Computed values

Compound & Case & Method & Remark & Result \\
\hline
amorphous phase of In-Ga-Zn-O with 3:1:2 cation stoichiometry & O atom (neighbours Zn at 1.84 Å (which has 3 O), Zn at 1.97 Å (4 O), In at 2.00 Å (4 O); 3.33 Å from the defect) at an O vacancy (charge +1; the missing O was bonded to 1 In, 1 Ga and 2 Zn; nearest metals In at 1.8 Å, Zn at 2.2 Å, Zn at 2.6 Å, Ga at 3.0 Å and Ga at 3.6 Å) & LAK on r2SCAN geometries & not checked against measurements; a learned potential made the glass; this form is never the stable one in HSE06 & isotropic hyperfine interaction constant of the ¹⁷O nucleus -23.4 MHz; principal ¹⁷O HFCC (smallest in magnitude) -14.0 MHz; intermediate-magnitude ¹⁷O A-tensor principal component -14.3 MHz; principal ¹⁷O hyperfine coupling constant of largest magnitude -41.9 MHz \\
Rh_2 on the α-cristobalite SiO2(101) surface, surface F concentration 4.9 nm⁻² & most stable cluster geometry obtained, surface reaction not included & GGA-PBEsol & the same calculation in r2SCAN+rVV10 missed its lab check; rests on an intact structure that is metastable against reacting with the surface; the flat form isn't level & formation energy per atom relative to the bulk metal 4.63 eV; average binding energy per atom of the supported cluster, free-atom reference (positive = bound) 2.04 eV \\
InGaZnO4 (space group R3m) doped with 3.1×10²¹ cm⁻³ Ta on 25% of the Ga sites & ordered uncharged dopants in a crystal with separate gallium and zinc layers, r2SCAN-optimized lattice of the undoped material, spin-orbit effects ignored & HSE06 on r2SCAN geometries & this method missed its lab check; dopant states pin the Fermi level, so the carrier count is an estimate & Fermi energy E_F above the valence-band maximum (VBM) 5.103 eV; absorption-edge blueshift 2.112 eV \\
Mo(CO)6 adsorbed on bare anatase TiO2(101) & coverage 0.86 per nm², intact & r2SCAN+rVV10 & - & total Bader charge summed over the adsorbate atoms, net of nuclear charge 0.00 e; vacuum-level change caused by the adsorbate -0.61 eV \\
Si(111) surface with each topmost Si atom bonded to one H atom & etch step (*Si)GeHCl2 → *SiH + GeCl2(g) (GeCl2 leaving), 1.15 nm² surface cell & HSE06-D3(BJ)//r2SCAN+rVV10 with a ωB97M-V cluster correction & r2SCAN+rVV10 missed its lab check on barriers & E_a 1.71 eV; reverse barrier height measured from the adsorbed product state 1.21 eV \\
glassy InGaZnO4 & Ga atom (bonded to 4 O; 2.82 Å from the defect) at interstitial H (charge +1; as a hydroxyl; nearest metals Ga at 2.4 Å, Ga at 2.7 Å, Zn at 2.7 Å, Ga at 2.8 Å and Ga at 3.2 Å) & HSE06 on r2SCAN geometries & such values missed their lab check; a learned potential made the glass; includes a lasting rearrangement of the glass & ⁷¹Ga quadrupolar coupling constant C_Q 22.5 MHz \\
TiSi2(001) (Strukturbericht C54, clean surface) & surface Si atom (bonded to 4 Ti and Si, and to Ru of the adsorbate; 0.1 Å above the adsorbate-free surface's top heavy atom) beside intact adsorbed RuCp2, surface concentration Γ = 0.64 nm⁻² & r2SCAN+rVV10 & the thin slab distorts; the surface is metastable, as it has a lower form; partly dissociated, with a bond stretched by over 18% & distance from Si to its nearest bonded Ti neighbour 2.57 Å; longest Si-Ti bond distance 2.88 Å; Si–Si bond length 2.60 Å; length of the Si-Ru bond to the adsorbed species 2.34 Å \\
stack of Al2O3 on Al0.25Ga0.75N(0001) & interface 1: Al2O3/Al0.25Ga0.75N(0001), Ga-face Al0.25Ga0.75N & HSE & one small model of the interface; this method missed its lab check & valence-band offset between Al0.25Ga0.75N and amorphous Al2O3, positive when the Al0.25Ga0.75N VBM is higher 0.23 eV; conduction-band discontinuity ΔE_c, amorphous Al2O3 minus Al0.25Ga0.75N 1.50 eV \\
NH2/NH-terminated amorphous Si3N4 (4.3 NH2/nm², 4.3 NH/nm²) & reaction N-H* + MoCl5 → N-MoCl4* + HCl, 1.16 nm² supercell & rev-vdW-DF2//r2SCAN+rVV10 & not checked against measurements; its edge-sharing tetrahedra may be unusually reactive; one patch of a glass that a learned potential made; the slab has a lower form & reaction energy between isolated reactants and isolated products -0.55 eV; energy of the separated products relative to the separated reactants, with surface annealing -0.73 eV \\
amorphous In-Ga mixed oxide with a molar In-to-Ga ratio of 2:1 & O atom (bonded to 1 In and 3 Ga; 3.90 Å from the defect) at an O vacancy (charge 0; the missing O was bonded to 3 In and 1 Ga; nearest metals In at 1.7 Å, In at 2.0 Å, Ga at 2.2 Å, In at 2.7 Å and Ga at 3.3 Å) & r²SCAN & such values missed their lab check; a learned potential made the glass; includes a lasting rearrangement of the glass & ¹⁷O quadrupolar coupling constant C_Q -2.34 MHz; η_Q 0.85 \\
reactant complex of the gas-phase abstraction Co(tmeda)Cl2 + CH3 → Co(tmeda)Cl + CH3Cl & triplet; tmeda: tetramethylethylenediamine & ωB97X-D3(BJ) & spin-contaminated & entropy minus the summed entropies of the isolated reactants, all at 1 bar and 298 K -167.5 J/(mol K); r(Co–C) for the extra bond linking the two reactants 1.99 Å; order of the additional cobalt-carbon bond between the two reacting species from Mayer analysis 0.88; sum of Hirshfeld charges on the atoms of the first reactant 0.02 e; α minus β electron population on the first reactant's atoms 2.33 \\
SiBCN glass (H atomic fraction 8%, model stoichiometry Si28B24N54C8H10) & one Kr atom, at one cell's bottleneck, in a ring of 5 Si, 2 B, 2 C and 5 N atoms, centred 1.85 Å from the nearest atom of the undisturbed glass, closest contact Kr to B 2.52 Å & transition-state theory on r2SCAN+rVV10 & not checked against measurements; the glass is a bond-switching model; uncertain by an order of magnitude or more; a real film may be far more permeable & log_10 of the 200 °C dilute-gas permeability through that cell, expressed in mol s⁻¹ m⁻¹ Pa⁻¹ -36.1; log_10 of the 400 °C dilute-gas permeability through that cell, expressed in mol s⁻¹ m⁻¹ Pa⁻¹ -29.6 \\